DFT results

| Crystal | Symmetry | Case | Functional | Remark | Result |
|---|---|---|---|---|---|
| (101)-oriented α-cristobalite SiO₂ with 4.9 × 10¹⁴ surface Si-CH₃ groups/cm² | - | Al atom (bonded to 3 Cl, and to O of the surface) of intact adsorbed AlCl3, surface coverage 0.61 nm⁻² | PBEsol ΔSCF on r2SCAN+rVV10 geometries | its lab check passed, but had no case like this; its calibration, in a metal, may not carry over | Al 2p3/2 core-electron binding energy (CEBE) from the adsorbate-free substrate's vacuum level on a scale anchored to one measured line 79.94 eV |
| *SiN(CH₃)₂ → *N(CH₃)₂ + *Si over Mo(321) | - | - | harmonic transition-state theory on r2SCAN+rVV10//rev-vdW-DF2 | the same calculation in rev-vdW-DF2 missed its lab check on barriers | log10(k1/s⁻¹), forward step, T = 200 °C 7.5; log10(k1/s⁻¹), forward step, T = 300 °C 8.5; log10(k1/s⁻¹), forward step, T = 400 °C 9.2; log10 kb (s⁻¹ per site, unit coverages) at 300 °C 0.5 |
| diamond cubic Si | - | pair made of substitutional Ga and substitutional B, most stable geometry for each charge state | r2SCAN meta-GGA | - | P_min (q = -1, EF at VBM), lowest principal value of the elastic dipole tensor Pij (P > 0 for expansion) -12.1 eV; elastic dipole P_mid (intermediate eigenvalue, positive for outward expansion of the crystal), charge -1, EF = VBM -6.4 eV; largest eigenvalue of the defect force-dipole tensor at charge -1, with the Fermi level at the valence band edge (positive when the defect expands the lattice) -6.4 eV |
| monoclinic (P21/c) ZrO2 with Y on 12.5% of the cation sites and compensating vacancies on 3.12% of the O sites, with the dopants filling adjacent cation planes in turn, normal to the polar phase's a axis | - | Zr₂₈Y₄O₆₂ supercell, zero stress | DFT-LDA | not checked against measurements | calculated band gap (counting any defect levels) 3.59 eV |
| SiF overlayer on Pt(111) | - | slab area 1.29 × 10⁻¹⁴ cm² per cell | r2SCAN+rVV10//rev-vdW-DF2 | the surface itself rearranges; may be far too high, as forms that rebuild the surface were set aside | mean formation energy per adsorbate at 7.8 per nm², referenced to HF(g), SiH₄(g) and H₂(g) -3.46 eV |
| low-density a-InGaZnO₄ (ρ = 4.75 g/cm³) | - | interstitial H (charge 0; as H on metal; nearest metals Zn at 1.7 Å, Ga at 2.0 Å, Zn at 3.3 Å, Zn at 3.7 Å and In at 3.7 Å) | HSE06 on r2SCAN geometries | not checked against measurements; a learned potential made the glass; the structure isn't a minimum in HSE06; this form is never the stable one in HSE06 | standard deviation of the full EPR spectrum due to In, Ga and H hyperfine splittings 16.0 mT; residual In, Ga and H hyperfine-induced ESR width without the dominant nucleus (SD of the full spectrum about its centre) 11.8 mT; spin PR (fraction of the ~170-atom supercell) 0.033 |
| Hf₂Si₂O₅N₂ glass | - | reaction Si-N + NH3 → Si-NH2 + H-N of one molecule with one Si-N bond, cleavage of one 1.78 Å bond selected for a low-lying TS, attacked Si coordinated to 2 O and 2 N, departing N to 1 Si and 3 Hf at 98°, 112° and 136° relative to the cleaved bond | r2SCAN on r2SCAN+rVV10 geometries | barely checked against measurements; a learned potential made the glass; probably about 0.2 eV too low, to judge by coupled cluster on molecules; the search is unsure in glasses with a metal; the highest of 2 saddles; a higher saddle may lie on the way | transition-state energy relative to the gas-phase molecule and pristine glass 0.12 eV |
| gaseous HfF2(NH2) | - | name: amidodifluorohafnium | ωB97M-V//ωB97X-D3(BJ) | - | energy change of the cation on relaxation from the neutral geometry -0.24 eV; ΔE for anion relaxation from the neutral equilibrium structure 0.01 eV |
| amorphous In-Ga mixed oxide with a molar In-to-Ga ratio of 3:1 | - | In atom (bonded to 6 O; 2.76 Å from the defect) at an O vacancy holding two H (charge 0; as two H on metals; the missing O was bonded to 1 In and 2 Ga; nearest metals Ga at 1.9 Å, Ga at 2.0 Å, In at 2.3 Å, In at 3.2 Å and Ga at 3.2 Å) | LAK on r2SCAN geometries | such values missed their lab check, which had only other elements; a learned potential made the glass | quadrupole coupling constant C_Q of ¹¹⁵In -201 MHz |
| hydroxyl-covered (0001) face of alpha-Al₂O₃ bearing 15.3 bridged OH groups per square nanometre | - | Al atom (in C2H6AlO3; bonded to 2 C and O, and to 2 O of the surface) of the adsorbed product of the step O-AlMe2* + O3 → O-AlMe(CH2-OOOH)* (earlier: AlMe3 monomer binds at O-H and loses Me as CH4), surface coverage 0.73 nm⁻² | r2SCAN ΔSCF on r2SCAN+rVV10 geometries | not checked against measurements; the product may have lower forms | Al 2p3/2 core-level shift vs. Al bonded to 3 C in gas-phase Al(CH3)3 -2.06 eV; initial-state part of the Al 2p3/2 shift (relative to Al bonded to 3 C in gaseous AlMe3) -0.93 eV; final-state (screening) part of the Al 2p3/2 shift (relative to Al bonded to 3 C in gaseous AlMe3) -1.13 eV |
| reaction Rh(acac)3(g) + 9 H2O(g) → Rh(s) + 15 CO(g) + 39/2 H2(g) | - | acac: acetylacetonate | ωB97M-V with measured sublimation enthalpies | this method missed its lab check | ΔH(298 K) of reaction 17.06 eV |
| Hf(NMe2)4 adsorbed on bare rutile SnO2(110) | - | coverage 0.78 per nm², intact | r2SCAN+rVV10 | not checked against measurements; the gap nearly closes, so it's sensitive to the cell and method; depends on the slab's thickness | adsorption energy (negative if bound) -4.32 eV |
| CH₃CH(CH₃)NC(CH₃)(O)NCH(CH₃)CH₃* on Co(0001) | - | - | rev-vdW-DF2 | this method missed its lab check | formation energy relative to CH₄(g), NH₃(g), H₂O(g) and H₂(g) 6.53 eV |
| organosilicate glass (SiCOH) with CH2 as a quarter of its bridges (modelled as Si32C16O48H32) | - | reaction Si-O + HCl → Si-Cl + H-O of one molecule with one Si-O bond, at one 1.63 Å bond picked for a low product, with the attacked Si bonded to 3 O and 1 C, and the leaving O to 2 Si at an angle of 148° to the bond | r2SCAN+rVV10 | this method missed its lab check on reaction energies; the glass is a bond-switching model | ΔrE relative to the infinitely separated molecule and glass, negative if exoergic 0.07 eV |
| intermediate in the aqueous cleavage of the Si-N bond of Si(OH)3-NH2 (a cluster model of silicon nitride) by HF with H3PO4 | - | 3 further explicit waters, etchant at 1 mol/L, its parts already together, associative path; at this point: adduct | B3LYP-D4/C-PCM | - | Si–N(leaving group) distance 1.961 Å; internuclear separation R(Si–F) of the new bond 1.698 Å; angle θ between the newly formed bond and the bond to the leaving group (LG) 179 ° |
| Mg_Zn at the 180° domain wall parallel to (10-10) in hexagonal wurtzite ZnO | - | zigzag IDB*, defect charge 0 e, 1 defect/101 Å² of domain wall | PBEsol on r2SCAN+rVV10 geometries | not checked against measurements | binding energy of the defect to the domain wall, positive for attraction 0.014 eV; unsigned energy difference of the defect between the two domains 0.000 eV |
| Y,Ga-codoped polar orthorhombic (Pca2_1) ZrO₂ with Y on 3.12% and Ga on 3.12% of the cation sites and compensating vacancies on 1.56% of the O sites | - | zero stress, single Zr₃₀YGaO₆₃ SQS, single domain, axis 1 ∥ long axis, axis 3 ∥ P (fluorite reference) | DFT-LDA | not checked against measurements | elastic constant C44 73 GPa; elastic constant C55 75 GPa; elastic constant C66 113 GPa |
| isolated system of one neutral barium atom and one neutral mercury atom | - | spin treatment: unrestricted, state: lowest found | scalar-relativistic r2SCAN | - | ⟨S^2⟩ at 2.6 Å separation 2.01; ⟨S^2⟩ at 2.8 Å separation 2.01; ⟨S^2⟩ at 3 Å separation 2.01; ⟨S^2⟩ at 3.25 Å separation 0.49; ⟨S^2⟩ at 3.5 Å separation 0.43 |
| ZnO:Se (P6_3mc, N_Se = 5.9×10²⁰ cm⁻³, substitutional on 1.39% of the O sublattice) | - | periodically repeated neutral dopants, lattice constants fixed at the undoped r2SCAN values, no SOC | LAK on r2SCAN geometries | not checked against measurements | host-band free-carrier count per dopant 0.00 |
| self-trapped holes (a peroxide at charge +2) in amorphous Ga-Zn oxide (Ga:Zn = 5:1) | - | on atoms within a few Å of an O site at the top of the valence band, originally bonded to Ga at 1.90 Å, Ga at 1.90 Å, Zn at 2.07 Å, Ga at 2.29 Å, Fermi level at the conduction band minimum, against the perfect film | HSE06 hybrid DFT | a learned potential made the glass; not checked against measurements, and a related check on crystals missed; a single hole may be bound too weakly; one site in one model | formation energy at charge +1 2.82 eV |
| Cu(dmap)2 adsorbed on Al-terminated θ-CuAl2(001) precovered with 15.9 Al per nm² | - | 1.83 nm² cell, dmap: 1-dimethylamino-2-propoxide | RPBE//rev-vdW-DF2 | the same calculation in rev-vdW-DF2 missed its lab check on clean surfaces; an adsorbed state may be short-lived | adsorption energy E_ads (negative = bound) -2.62 eV; ΔE_ads relative to the clean surface (positive = weaker adsorption) 0.06 eV |
| bare NiAl(110) | - | surface Al atom (bonded to 6 Ni and 4 Al, and to I of the adsorbate; 0.1 Å below the adsorbate-free surface's top heavy atom) beside reacted HI (split into I (on Al and Ni) and H (on Ni)), coverage 1.08 per nm² | r2SCAN ΔSCF on r2SCAN+rVV10 geometries | its lab check passed, but had no case like this; its calibration, in a metal, may not carry over; other products may be lower | binding energy Eb of the aluminum 2p3/2 level with respect to the Fermi energy after calibration to one experimental line 73.01 eV |
| Cu-for-W substitution in amorphous W₂N | - | average over sites | PBEsol on r2SCAN geometries | not checked against measurements; a learned potential made the glass | substitution energy relative to bulk Cu and bulk W 0.46 eV |
| aqueous cleavage of the Ge-N bond of Ge(OH)3-NHGeH3 (a cluster model of germanium oxynitride) by HF with H3O⁺ | - | 3 more waters included explicitly, 1 mol dm⁻³ etchant with its components already associated, proceeds associatively | PBE0-D3(BJ)/SMD//B3LYP-D4 | this method missed its lab check | reactant-complex free energy at 25 °C, referenced to the free reactants -26.1 kJ/mol; Gibbs free energy of the first transition state (Ge-F bond formation and H transfer) relative to the separated reactants at 25 °C -11.8 kJ/mol; Gibbs energy of the addition intermediate at 25 °C measured from the isolated reactants -47.3 kJ/mol; Gibbs free energy of TS2 (Ge–N bond cleavage) relative to the separated reactants at 25 °C 7.4 kJ/mol; G_rel of the product complex (25 °C, reference: infinitely separated reactants) -64.9 kJ/mol |
| a shorted capacitor of tetragonal (P4mm) PbTiO3 (001) between Pt(001) electrodes | - | 17 cation planes thick, ending in PbO, fcc Pt strained to fit the film, single domain, with Ba in place of all the outermost cations at its top interface, at the top electrode | RPBE on r2SCAN+rVV10 geometries | the same calculation in r2SCAN+rVV10 missed its lab check; carriers spilled into the film in r2SCAN+rVV10, so barriers and fields reflect a pinned band edge, not the interface; an interface reacted; includes any change in the interface's bonding | ΔΦB for electrons (P away from electrode − P toward electrode) 1.47 eV |
| Ru(cyclo[CH2CHCHCHCHCH])(CO)3 adsorbed on Ru(0001) precovered with 10.1 O per nm² | - | 1.59 nm² cell | optB88-vdW//rev-vdW-DF2 | the same calculation in rev-vdW-DF2 missed its lab check on clean surfaces; an adsorbed state may be short-lived | ΔE_ads relative to the clean surface (positive = weaker adsorption) 2.12 eV |
| amorphous In-Ga-Zn oxide (In:Ga:Zn = 3:1:1) | - | O atom (bonded to 2 In and 1 Ga; 2.70 Å from the defect) at interstitial H (charge -1; as H on metal; nearest metals Ga at 1.6 Å, Ga at 2.1 Å, Ga at 3.1 Å, In at 3.2 Å and In at 3.2 Å) | r2SCAN meta-GGA | such values missed their lab check; a learned potential made the glass; usually not the lowest form at this charge | C_Q (e²qQ/h) of ¹⁷O 4.76 MHz; asymmetry parameter η of the electric field gradient tensor 0.39 |
| aqueous conversion of [Cu(C4H13N3)(H2O)]⁺ (roughly tetrahedral, singlet, ligand bound by 3 amine N) to [Cu(C4H13N3)(H2O)2]⁺ (seesaw, singlet, ligand bound by 2 amine N) | - | balanced by liquid water; ligand, in any protonation state: diethylenetriamine | r2SCAN-D4/SMD//B3LYP-D4 with no outer waters | not checked against measurements | change in standard Gibbs free energy at 25 °C 11.5 kJ/mol |
| a-HfO₂ with an OH site density of 6.7 sites/nm² | - | reaction Hf(NMe2)4 → HfC8H24N4(H)* (in which the surface's O-H bond parts, with what it took from the surface in brackets; Hf(NMe2)4 = tetrakis(dimethylamido)hafnium) at a full inhibitor layer of ethanethiol (bound by EtSH + OH* → C2H5S* + H2O; 3.3 per nm²), 1.19 nm² supercell, gas pressure 10 Pa | transition-state theory on r2SCAN+rVV10 | not checked against measurements; an unconfirmed saddle; one patch of a glass that a learned potential made; the product can fall back, so it assumes a further step that takes 1 s; with estimated vibrations | log10 of the net rate per site in s⁻¹ at 150 °C, ignoring competing reactions -5.7; log10 of the net rate per site in s⁻¹ at 250 °C, ignoring competing reactions -8.6; log10 of the net rate per site in s⁻¹ at 350 °C, ignoring competing reactions -10.6 |
| Cu | Fm-3m | B_i–P_Cu defect pair, 108-atom host supercell | RPBE on rescaled r2SCAN geometries | not checked against measurements; the lone B has another site of nearly the same energy | maximum binding energy among the configurations examined (attraction positive) 0.480 eV |
| monoclinic O₂Zr | - | Cu incorporated on the Zr sublattice, charge 0, spin 1/2, about C1 symmetry, nucleus: O with 3 Zr at 2.08 to 2.18 Å and 1 O at 2.38 Å, 2.38 Å from the atom with the most spin | PBEsol on HSE06 geometries | - | isotropic hyperfine parameter a for ¹⁷O -23.7 MHz; ¹⁷O axial hyperfine parameter b with A∥ = a + 2b -35.0 MHz; eQV_zz/h at the ¹⁷O nucleus -3.21 MHz; Voronoi spin population of the atom 0.224 electrons |
| the gas-phase dissociative ionization e⁻ + SiBrI → SiBr + I⁺ + 2 e⁻ | - | - | r2SCAN-D4//ωB97X-D3(BJ) | not checked against measurements | 0 K thermochemical threshold energy 13.30 eV |